At the WC level, the (110) surface of ZrTiNbN3 [I4mm] (6.6 Å film) (remark: doubtful: it includes the strain energy of another functional's geometry) shows a surface energy σ of 1.58 J/m².
According to BLYP, the Al2LuNi (001) surface [Cmcm] (10.2 Å thick film) (remark: doubtful: it includes the strain energy of another functional's geometry) has a surface energy σ of 1.37 J/m².
According to LDA, the silver tetrabromomercurate (101) surface [I-42m] (5.4 Å thick film) (remark: doubtful: it includes the strain energy of another functional's geometry) has a surface energy σ of 0.18 J/m².
According to Stillinger-Weber (force field), the ordered Cd0.25Zn0.75Se0.5Te0.5 (11-20) surface [R3m] (10.5 Å thick film) has a surface energy σ of 0.76 J/m².
According to SevenNet-l3i5 (machine-learned potential), the MnSiTa4 (101) surface [P4/mcc] (3.9 Å thick film) has a surface energy σ of 2.14 J/m².
According to HSE06, the AlIn2Sc5 (100) surface [I4/mmm] (11.1 Å thick film) (remark: doubtful: it includes the strain energy of another functional's geometry) has a surface energy σ of 1.18 J/m².
According to vdW-DF3-opt2, the AlNbRhRu (110) surface [P4mm] (8.5 Å thick film) (remark: doubtful: it includes the strain energy of another functional's geometry) has a surface energy σ of 2.34 J/m².
According to HSE12, the (010) surface of FeCr2Se4 [C2/m] (3.6 Å film) (remark: doubtful: it includes the strain energy of another functional's geometry) has a surface energy σ of 0.57 J/m².